a-InZnO (In:Zn = 1:3), O atom (bonded to 3 Zn; 2.87 Å from the defect) at an O vacancy (charge +2; the missing O was bonded to 4 Zn; nearest metals Zn at 2.4 Å, Zn at 2.5 Å, Zn at 2.6 Å, Zn at 2.6 Å and Zn at 3.3 Å) by LAK on r2SCAN geometries (remark: such values missed their lab check; a learned potential made the glass; includes a lasting rearrangement of the glass) → quadrupole coupling C_Q of ¹⁷O 4.00 MHz
silicon, complex formed by a substitutional Ge dopant and a substitutional As dopant, charge +1, atom: Ge with 3 Si at 2.39 to 2.40 Å and 1 As at 2.48 Å, part of the defect by r2SCAN ΔSCF (remark: such values missed their lab check; one k-point can split like atoms by about 0.3 eV) → core-level Ge 2p binding-energy shift (relative to Ge on Si's site at charge 0) 0.72 eV, initial-state part of the Ge 2p shift (relative to Ge on Si's site at charge 0) 0.71 eV, final-state (screening) part of the Ge 2p shift (relative to Ge on Si's site at charge 0) 0.01 eV
Cu2P7 in C2/m, no. 12 by r2SCAN+rVV10//rev-vdW-DF2 (remark: not checked against measurements) → formation energy (from solid Cu and black phosphorus) -0.15 eV per atom
gaseous RuF3(OH), name: trifluoro(hydroxo)ruthenium by binary-encounter-Bethe (BEB) theory on Hartree-Fock orbitals with an ωB97M-V threshold (remark: not checked against measurements; its ionization threshold is unsure; Hartree-Fock's electronic state may differ from DFT's; a ground state's spin is unsure) → total electron-impact ionization cross section at 12 eV 0.00408 Å², total electron-impact ionization cross section at 15 eV 0.0978 Å², total electron-impact ionization cross section at 20 eV 0.897 Å², total electron-impact ionization cross section at 30 eV 3.35 Å², total electron-impact ionization cross section at 50 eV 6.12 Å², total electron-impact ionization cross section at 70 eV 7.33 Å²
aminated monoclinic HfO2(001) with 3.8 nm⁻² of bridging NH2 and 3.8 nm⁻² of bridging OH, etch step *Hf + *OH + HBr(g) → *Hf-Br + H2O(g) (HBr turning OH into H2O), 1.06 nm² cell by r2SCAN+rVV10 (remark: not checked against measurements; other bonds change too; the surface is metastable, as it has a lower form) → reaction energy (from the separated reactants to the separated products) 0.77 eV, reaction energy (from the separated reactants to the adsorbed products, before desorption) -1.54 eV, desorption energy of the gaseous product 2.31 eV
OH-terminated α-cristobalite SiO2(101) bearing 4.9 single Si–OH groups per square nanometer, C atom (in C6H18N3Zr; bonded to 3 H and N; one of 6 alike) of the adsorbed product of the step O-H* + Zr(NMe2)4 → O-Zr(NMe2)3* + HNMe2, coverage 0.61 per nm² by HSE06 ΔSCF on r2SCAN+rVV10 geometries (remark: not checked against measurements; the product may have lower forms) → core-level C 1s binding-energy shift (relative to C bonded to 3 H and N in gaseous Zr(NMe2)4) -0.31 eV
gaseous MnI(CO)5 by ωB97M-V//PBE0-D3(BJ) → ground-state spin multiplicity 1
wurtzite-type AlN with scandium substituted on 25% of the cation sites, (0001) film at +2% biaxial strain, one quasi-random Al36Sc12N48 cell, uniform polarization reversal through the layered hexagonal structure by r2SCAN → spontaneous polarization (half the charge switched along c) 104.8 μC/cm²
interstitial H in a-InGaZnO4 at a reduced density of 4.75 g/cm³, 168-atom sample no. 7 by DD-PBE0 + transition-state theory with r2SCAN prefactors (remark: a learned potential made the glass; the activation energy is too high, to judge by measurements) → activation energy of the defect's diffusivity (charge +1, 100 to 400 °C) 1.64 eV, log10 of the diffusivity's Arrhenius prefactor in cm²/s (charge +1, 100 to 400 °C) -0.9
H2 adsorbed on Mo(110) precovered with 6.2 Br per nm², 1.12 nm² cell by r2SCAN+rVV10//rev-vdW-DF2 (remark: the same calculation in rev-vdW-DF2 missed its lab check on clean surfaces) → adsorption energy (negative if bound) -0.41 eV
palladium silicide in P-62m, no. 189, complex of one Pd atom on an Si site and one Si vacancy by PBEsol (remark: the same calculation in r2SCAN missed its lab check on diffusion in compounds; the crystal distorts easily, so it may depend on the cell) → effective formation energy (stoichiometric crystal at 300 °C) 3.39 eV
the gas-phase dissociative electron attachment e⁻ + CF3CH2CF3 → CF3CH2CF2 + F⁻, parent molecule: 1,1,1,3,3,3-hexafluoropropane by r2SCAN-D4//ωB97X-D3(BJ) (remark: not checked against measurements) → thermochemical threshold energy at 0 K 1.93 eV
gaseous nPrSH, name: 1-propanethiol by binary-encounter-Bethe (BEB) theory on Hartree-Fock orbitals with an ωB97M-V threshold (remark: not checked against measurements) → total electron-impact ionization cross section at 10 eV 0.168 Å², total electron-impact ionization cross section at 12 eV 0.591 Å², total electron-impact ionization cross section at 15 eV 1.75 Å², total electron-impact ionization cross section at 20 eV 4.44 Å², total electron-impact ionization cross section at 30 eV 8.34 Å², total electron-impact ionization cross section at 50 eV 11.5 Å²
substitutional S on the Sn site in freestanding 1T-SnS2 monolayer by r2SCAN+rVV10 (remark: such values missed their lab check) → transition level above valence band (+2/0) 0.03 eV, transition level below conduction band (+2/0) 1.92 eV, transition level relative to the vacuum level (+2/0) -7.08 eV
amorphous In-Ga-Zn-O (In:Ga:Zn = 1:2:1), Zn atom (neighbours O at 1.92, 2.04 and 2.05 Å; H at 1.61 Å; nearest metal Ga at 3.00 Å; 1.61 Å from the defect) at interstitial H (charge -1; as H on metal; nearest metals Zn at 1.6 Å, In at 2.2 Å, Ga at 2.2 Å, Ga at 3.3 Å and Zn at 3.6 Å) by r2SCAN ΔSCF (remark: not checked against measurements; a learned potential made the glass; usually not the lowest form at this charge; includes a lasting rearrangement of the glass; without the cell's charged background, about 0.2 eV higher per unit of positive charge) → core-level Zn 2p binding-energy shift (relative to its element's mean in the defect-free film) -0.07 eV
ZnNiSb in F-43m, no. 216 by r2SCAN (remark: not checked against measurements) → squared Drude plasma energy 45.9 eV²
bare Ge(100) slab with p(2×2) buckled dimer rows, etch step (*Ge)2(*GeCl)GeCl → (*Ge)2GeCl2 + *Ge (Cl moving from its neighbour; once the site has reacted with 1 Cl2), 1.28 nm² cell by rev-vdW-DF2//r2SCAN+rVV10 (remark: r2SCAN+rVV10 missed its lab check on barriers; other bonds change too; the product isn't quite the equation's) → reverse barrier 0.99 eV
Co(iPr-amd)2 adsorbed on Co/Si-terminated CoSi(100), iPr-amd: N,N'-diisopropylacetamidinate by optB88-vdW//rev-vdW-DF2 (remark: the same calculation in rev-vdW-DF2 missed its lab check; close to its periodic image, so may depend on the cell's size) → adsorption energy (negative if bound) -4.43 eV, formation energy (against Co(s), CH4(g), NH3(g) and H2(g)) 10.46 eV
SiH4 on hydroxylated wurtzite ZnO (10-10) with 3.0 on-top OH, 3.0 bridging OH and 3.0 co-adsorbed H2O molecules per nm², coverage 0.75 per nm², intact by r2SCAN+rVV10 → net Bader charge on the adsorbate 0.01 e, vacuum level shift on adsorption 0.00 eV
a-InGaO (In:Ga = 1:5), O atom (neighbours Ga at 1.98 Å (which has 4 O), Ga at 2.09 Å (4 O), In at 2.14 Å (6 O), In at 2.28 Å (5 O); 2.52 Å from the defect) at an O vacancy holding two H (charge 0; as two H on metals; the missing O was bonded to 1 In and 3 Ga; nearest metals Ga at 2.1 Å, Ga at 2.1 Å, In at 2.3 Å, Ga at 2.8 Å and In at 3.5 Å) by HSE06 on r2SCAN geometries (remark: such values missed their lab check; a learned potential made the glass) → quadrupole coupling C_Q of ¹⁷O -2.28 MHz, field-gradient asymmetry η 0.70
Ta in Im-3m, (6 5 -1) surface, unreconstructed, vicinal to (110) by LDA on rescaled PBEsol geometries (remark: not checked against measurements) → work function 4.70 eV
gaseous SiOI, name: iodooxosilicon by ωB97M-V//ωB97X-D3(BJ) → I 5p share of the orbital emptied by vertical ionization 31 %, Si 3s share of the orbital emptied by vertical ionization 28 %, O 2p share of the orbital emptied by vertical ionization 20 %, Si 3p share of the orbital emptied by vertical ionization 17 %, share of the orbital emptied by vertical ionization that lies outside the free atoms' occupied shells 4 %, root-mean-square radius of the orbital emptied by vertical ionization 2.0 Å
a free-standing (001) film of 6 cation layers cut from brookite (Pbca) TiO2, indexed on a 9.2 × 5.4 × 5.1 Å cell, with 2 × (O replaced by NH) on each face per 50 Å² cell by PBEsol on r2SCAN+rVV10 geometries (remark: not checked against measurements; these methods wrongly put other TiO2 phases below rutile) → energy relative to the bulk rutile (P42/mnm) phase and free NH3 and H2O at 0 K 374.2 meV per cation, energy of the crystal that it was cut from relative to the bulk rutile (P42/mnm) phase -41.9 meV per cation
second transition state in the aqueous cleavage of the Si-O bond of Si(OH)2-O in the ring Si(OH)2O(Si(OH)2O) (a cluster model of strained SiO2) by water, 3 further explicit waters, in pure water, associative path; at this point: H transfer by ωB97M-V/SMD//B3LYP-D4 → Si-O Wiberg bond order (bond to the leaving group) 0.49, intrinsic atomic orbital charge on the central Si 1.88 e, intrinsic atomic orbital charge on the leaving O -1.08 e